Simulation summary

Within DFT-r2SCAN, V_N near the Si₃N₄/GaN interface on the polar faces of GaN (GaN(0001)/a-Si₃N₄, Ga face, interface 1, 1.2 Å into a-Si₃N₄, site coordinated by 1 Ga + 2 Si) (remark: one site in one model; shallow levels aren't counted) is found to have a stable charge with the Fermi level at the VBM of GaN of 3 e and a stable charge with the Fermi level at the CBM of GaN of -1 e.
an H interstitial near where pseudomorphic Al₀.₂₅Ga₀.₇₅N meets the (0001) face of GaN (within GaN at 5.3 Å from interface 1, formed by its Ga face (0001) and Al₀.₂₅Ga₀.₇₅N, bonding changes from 1 N at charge +1 to 3 Ga at charge -1) was studied in HISS (remark: one site in one model; shallow levels aren't counted), where its stable charge with the Fermi level at the VBM of GaN equals 1 e and its stable charge with the Fermi level at the CBM of GaN equals -1 e.
Within HISS, an Ga3≡N• dangling bond near the HfO₂/GaN(0001) interface (distance from interface 2 1.3 Å, within GaN, (0001̄) N-face in contact with HfO₂) (remark: one site in one model; shallow levels aren't counted; the defect moves or rebonds away from this site) is found to have a stable charge with the Fermi level at the VBM of GaN of 1 e and a stable charge with the Fermi level at the CBM of GaN of -1 e.
Within DFT-r2SCAN, interstitial O near the interface of Al2O3 on GaN(0001) (3.1 Å into the amorphous Al2O3 from interface 1, the Ga face, (0001), of GaN against Al2O3, bonded to 2 Al + 1 O at charge 0, bonded to 3 Al at charge -2) (remark: one site in one model; shallow levels aren't counted) is found to have a stable charge with the Fermi level at the VBM of GaN of 0.00 e and a stable charge with the Fermi level at the CBM of GaN of -2 e.
an N dangling bond (backed by three Ga) near the interface of SiO2 on the polar faces of GaN (1.1 Å into the GaN from interface 2, the N face, (000-1), of GaN against SiO2) was studied in TASK (remark: one site in one model; shallow levels aren't counted), where its stable charge with the Fermi level at the VBM of GaN equals 0.00 e and its stable charge with the Fermi level at the CBM of GaN equals -1 e.
Within DFT-HSE06, a Ga dangling bond (backed by three N) with added Cl near the interface of Al2SiO5 on GaN(0001) (distance from interface 1 0.8 Å, within GaN, (0001) Ga-face in contact with Al₂SiO₅) (remark: one site in one model; shallow levels aren't counted; a lower structure may be missing; the passivant also bonds to other atoms; includes a wider rearrangement of the stack) is found to have a stable charge with the Fermi level at the VBM of GaN of 2 e and a stable charge with the Fermi level at the CBM of GaN of 0.00 e.
Within DFT-HSE06, near-interface V_Ga, fully strained (pseudomorphic) Al₀.₅Ga₀.₅N on GaN(0001) (6.0 Å inside Al₀.₅Ga₀.₅N, measured from interface 2 with the N-polar (0001̄) face of GaN, bonded to 4 N) (remark: one site in one model; shallow levels aren't counted; a nearby site is lower; a lower state of another sort isn't counted; the defect moves or rebonds away from this site) is found to have a stable charge with the Fermi level at the VBM of GaN of 3 e and a stable charge with the Fermi level at the CBM of GaN of -3 e.